DFT results

compound & symmetry & functional & result \\
\hline
CsKFe$_4$As$_4$ & Cmmm & MACE-MPA-0 (machine-learned potential) & isotropic shear modulus μ (Hill approximation) 27.40 GPa; Young's modulus (Voigt–Reuss–Hill average) 71.02 GPa; ν$_H$ 0.296; longitudinal wave velocity of the polycrystalline aggregate 4.149 km s⁻¹; transverse sound velocity v$_t$ of the polycrystalline aggregate 2.233 km s⁻¹; elastic-constant Debye temperature T$_D$ 269.0 K \\
YScN2 & P4/mmm & PET-MAD-S 1.6 (machine-learned potential) & isotropic shear modulus μ (Hill approximation) 135.8 GPa; Young's modulus (Voigt–Reuss–Hill average) 318.2 GPa; C11 338.7 GPa; C12 74.99 GPa; C13 70.04 GPa; C33 346.9 GPa \\
ScBiMn$_2$O$_6$ & R3 & PET-OMat-S (machine-learned potential) & isotropic shear modulus μ (Hill approximation) 58.23 GPa; Young's modulus (Voigt–Reuss–Hill average) 151.3 GPa; C11 233.9 GPa; C12 116.8 GPa; C13 78.06 GPa; C33 156.0 GPa \\
B20 CoGe & P213 & DFT (LDA) & isotropic shear modulus μ (Hill approximation) 94.50 GPa; Young's modulus (Voigt–Reuss–Hill average) 244.0 GPa; C11 305.6 GPa; C12 138.9 GPa; C44 102.8 GPa; ν$_H$ 0.291 \\